First-principles data

Q: What does DFT-r2SCAN give for barium calcium zinc germanide (BaCaZn2Ge2) (No. 164)?
A: The B0 is 50 GPa.